We ran SevenNet-l3i5 (machine-learned potential) on In5Ni6Pd (space group Imm2, orthorhombic) and found that its bulk modulus K is 114 GPa.